DFT-LDA gives AbA-BcB-CaC-AbA stacked 4-layer MoSe2 (anion positions in capital letters, lowest atomic plane first) (remark: not checked against measurements) a mean electrostatic potential at layer 2's atoms minus layer 1's (from the bottom) of -53.6 mV, a mean electrostatic potential at layer 3's atoms minus layer 2's (from the bottom) of -69.1 mV and a mean electrostatic potential at layer 4's atoms minus layer 3's (from the bottom) of -81.3 mV.
r²SCAN predicts that the Σ31 (651)[-111] symmetric tilt grain boundary in CsCl-type NiAl (remark: not checked against measurements; a lower structure may exist; may depend on the cell's size) has a grain boundary energy of 1.191 J/m² and an excess volume per area of 0.18 Å.
r²SCAN predicts that B at the Ir Σ3 (112)[1-10] symmetric tilt GB (fcc) (ground-state solute position, one solute per 0.72 nm² of boundary) has a shortest B-Ir distance from the solute of 2.08 Å, a Bader charge of the B solute of 0.36 e and a Voronoi volume of the B solute of 9.8 Å³.
rev-vdW-DF2 predicts that the band of the symmetric N-H stretch of weakly hydrogen-bonded NH2 bonded to Si (2 modes per cell) at the reacting site before the step N-H* + SiMe3Cl → N-SiMe3* + HCl on β-Si3N4(0001) with NH2 and NH coverages of 6.0 and 6.0 nm⁻² (simulation cell of 1.5 nm²) (remark: such values missed their lab check in r2SCAN+rVV10) has a harmonic wavenumber (intensity-weighted mean) of 3391 cm-1.
RPBE//r2SCAN+rVV10 predicts that the Ag(111) surface carrying 1.2 adsorbed iodine atoms per nm², with no termination before adsorption (cell area 0.86 nm²) (remark: r2SCAN+rVV10 missed its lab check on level shifts) has a work function of 4.46 eV and a change in work function from the unmodified surface of 0.20 eV.
transition-state theory on ωB97M(2)//PBE0-D3(BJ) gives the gas-phase reaction SnMe3(NHEt) → SnHMe3 + HN=CHMe (remark: not checked against measurements) a log10 of the high-pressure rate constant in s⁻¹ (200 °C) of -14.7, a log10 of the high-pressure rate constant in s⁻¹ (300 °C) of -9.9 and a log10 of the high-pressure rate constant in s⁻¹ (400 °C) of -6.4.
PBEsol + Kubo-Greenwood gives a random distribution of Al on the Pt sublattice of Pt2Al3 (P-3m1) (Pt-site fraction 15%, overall site fraction 6.0/100, no phonons, direction-averaged) (remark: not checked against measurements) a residual resistivity of 74.5 μΩ cm and a residual resistivity per defect concentration of 12 μΩ cm per % of sites.
r2SCAN-D4//ωB97X-D3(BJ) gives the electron-induced loss of a singly charged chlorine cation from gas-phase SbOCl leaving neutral SbO and 2 free electrons (remark: not checked against measurements) a thermochemical threshold energy at 0 K of 16.51 eV.
rev-vdW-DF2 with spin-orbit coupling gives the H-WSTe/MoSe2 van der Waals bilayer (AbA BaB, upper layer ordered S-W-Te from the interface) (stacking written from the bottom layer up, anion sites capitalized, lattice mismatch fully accommodated by strain) (remark: not checked against measurements) a valence band maximum relative to the vacuum above (at Γ) of -3.898 eV, a share of the valence band maximum on layer 1 from the bottom of 53 %, a share of the valence band maximum on layer 2 from the bottom of 47 %, a conduction band minimum relative to the vacuum above (at 0.56 of the way from Γ to K) of -3.354 eV, a share of the conduction band minimum on layer 1 from the bottom of 6 % and a share of the conduction band minimum on layer 2 from the bottom of 94 %.
r²SCAN gives an O atom (bonded to 3 Ga; 2.46 Å from the defect) at an O vacancy holding two H (charge 0; as two H on metals; the missing O was bonded to 3 Ga; nearest metals Ga at 1.7 Å, Ga at 1.9 Å, Ga at 2.1 Å, Ga at 2.9 Å and Ga at 3.2 Å) in am-Ga2O3 (remark: not checked against measurements; a learned potential made the glass; with the core hole its sign may differ) an initial-state O 1s binding-energy shift (relative to its element's mean in the defect-free film) of -0.07 eV and an initial-state O 1s binding-energy shift (relative to the same atom without the defect) of -0.03 eV.
r2SCAN+rVV10 gives a free-standing (101) film of 5 cation layers cut from tetragonal (P42/nmc) ZrO2 (indexed on a 3.6 × 3.6 × 5.2 Å cell, in-plane lattice relaxed, with areas as cut, bare) (remark: not checked against measurements) a mean cation Bader charge in cation layer 1 (counted from the surface, mean of both faces) of 2.68 e, a mean cation Bader charge in cation layer 2 (counted from the surface, mean of both faces) of 2.70 e and a mean cation Bader charge in cation layer 3 (counted from the surface, mean of both faces) of 2.69 e.
PBE0-D3(BJ)//ωB97X-D3(BJ) predicts that the gas-phase dissociative electron attachment e⁻ + Zr(MeCp)2Me(OMe) → Zr(MeCp)2Me + OCH3⁻ (remark: not checked against measurements) has a thermochemical threshold energy at 0 K of 2.76 eV.
r²SCAN predicts that a Sb dopant on a Sc site (Sb_Sc) in Al3Sc (scandium trialuminide) (Pm-3m) (remark: not checked against measurements) has a formation energy relative to that of Sb's most stable site (extreme Al-rich limit, where a native defect costs no energy) of 0.90 eV, a formation energy relative to that of Sb's most stable site (extreme Sc-rich limit, where a native defect costs no energy) of 4.36 eV and a formation energy relative to that of Sb's most stable site (chemical potentials midway between their two extremes) of 2.63 eV.
HSE gives cation-anion co-doped m-ZrO2 (P21/c), La on 12.5% of cation sites, F on 6.25% of anion sites (fully relaxed, single Zr28La4O60F4 SQS) (remark: not checked against measurements) a shortest edge of the pseudocubic cell of 5.240 Å, a middle edge of the pseudocubic cell of 5.258 Å and a longest edge of the pseudocubic cell of 5.408 Å.
HSE gives N on O's site in amorphous In-Zn oxide (In:Zn = 2:1) (mean over 4 sites with 4 In around the replaced O) (remark: a learned potential made the glass; not checked against measurements, and a related check on crystals missed; a single hole may be bound too weakly) a transition level below conduction band (+1/0) of -0.24 eV, a transition level below conduction band (0/-1) of 0.29 eV, a transition level above valence band (+1/0) of 2.13 eV and a transition level above valence band (0/-1) of 1.60 eV.
PBEsol ΔSCF on r2SCAN+rVV10 geometries gives a C atom (bonded to N and 2 C; one of 2 alike) of intact adsorbed benzotriazole on bare Si(100), with buckled dimers (p(2×2)) (coverage 0.85 per nm²) (remark: not checked against measurements; less sure, as electrons probably drifted into a level that the hole pulls down) a core-level C 1s binding-energy shift (relative to C bonded to N and 2 C in gaseous benzotriazole, 1.38, 1.40 and 1.41 Å from its heavy neighbours) of -0.25 eV.
r2SCAN on r2SCAN+rVV10 geometries predicts that a C atom (bonded to 2 H and 2 C; C-C 1.53 Å; one of 2 alike) of intact adsorbed HexSH on SiO2 (amorphous, dried, strained and exposed Si, free OH: 1.4/nm²) (surface concentration Γ = 0.69 nm⁻²) (remark: one small patch, and a learned potential made the glass; the surface is metastable, as it has a lower form) has a Bader charge of C (ground state) of 0.05 e, a Bader charge of C (with the core hole, counting its charge) of -1.05 e, an adsorbate's gain of Bader electrons with the core hole (which overstates the charge transfer) of 0.07 and a range of the initial-state C 1s shifts over the like atoms (highest less lowest) of 0.51 eV.
r2SCAN+rVV10 predicts that isolated Mo(ads) at step B (triangular microfacet) of Cu(111) (remark: this method missed its lab check on barriers; the adatom is metastable, as it's lower once it enters or rearranges the surface) has a hopping barrier on the upper terrace of 0.014 eV, a hopping barrier along the step's foot of 0.210 eV, a barrier for descending the step by a hop, from its upper edge of 0.580 eV, a Ehrlich-Schwoebel barrier by a hop (descent saddle less terrace saddle) of 0.588 eV, a barrier for descending the step by exchange, from its upper edge of 0.169 eV and a Ehrlich-Schwoebel barrier by exchange (descent saddle less terrace saddle) of 0.178 eV.
r2SCAN-D4/SMD//B3LYP-D4 gives the Si-N cleavage reaction in silicon nitride wet etching by aqueous HF2⁻ (model cluster Si(OH)3-NHSi(OH)3) (3 additional explicit water molecules, 1 M etchant, associative mechanism) (remark: this method missed its lab check; ωB97M-V's Si-N barriers are far below those from measured etch rates) a Gibbs energy barrier at 25 °C (largest rise from the reactants or any minimum reached first) of 42.8 kJ/mol and a log10 of the Eyring rate per bond in s⁻¹ (25 °C, 1 mol/L of etchant) of 5.3.
LC-ωPBE gives three-coordinated Si defect (2 × Si, 1 × O neighbors) near the interface of Si(001) with HfO2 (0.6 Å into the Si from interface 2, the lower (001) face of Si against HfO2, total charge 0, reaction: Si• + NH3 → Si-NH2 + H) (remark: one path at one site in one model; the bonds that change differ from those named; the released atom ends up bonded, not free; not checked against measurements) an energy of the transition state relative to the neutral dangling bond alone and NH3 in the gas of 0.69 eV and an energy of the final state relative to the neutral dangling bond alone and NH3 in the gas of 0.00 eV.
DFT-LDA gives polar orthorhombic (Pca21) Hf0.5Zr0.5O2 with Sc on 12.5% of the cation sites and compensating vacancies on 3.12% of the O sites ((001) film at +2% biaxial strain, one quasi-random Hf14Zr14Sc4O62 cell) (remark: not checked against measurements) a lattice constant a of 5.245 Å, a lattice constant b of 5.106 Å and a lattice constant c of 4.976 Å.
scalar-relativistic r2SCAN gives a neutral K atom interacting with a neutral Ag atom in vacuum (lowest-energy state found, separate α and β spatial orbitals) an expectation value of S² (1.2 Å apart) of 0.00, an expectation value of S² (1.3 Å apart) of 0.00, an expectation value of S² (1.4 Å apart) of 0.00, an expectation value of S² (1.5 Å apart) of 0.00, an expectation value of S² (1.6 Å apart) of 0.00 and an expectation value of S² (1.8 Å apart) of 0.00.
binary-encounter-Bethe (BEB) theory on Hartree-Fock orbitals with an ωB97M-V threshold predicts that gaseous GeMeI (name: iodo(methyl)germanium) (remark: not checked against measurements) has an electron-impact ionization rate coefficient (Maxwellian electrons, kT = 2 eV) of 7.7e-16 m³/s, an electron-impact ionization rate coefficient (Maxwellian electrons, kT = 3 eV) of 5e-15 m³/s, an electron-impact ionization rate coefficient (Maxwellian electrons, kT = 5 eV) of 2.6e-14 m³/s and an electron-impact ionization rate coefficient (Maxwellian electrons, kT = 10 eV) of 1.1e-13 m³/s.
HSE06-D3//r2SCAN+rVV10 predicts that AlCl3/fluorinated rutile-SnO2(110) (F_t 4.7 nm⁻², F_br 4.7 nm⁻²) (molecular adsorption, coverage 0.78 nm⁻²) (remark: not checked against measurements; the gap nearly closes, so it's sensitive to the cell and method; depends on the slab's thickness; at best metastable, as a reacted form is lower in r2SCAN+rVV10) has an adsorption energy (against half a free Al2Cl6 molecule) of -0.61 eV.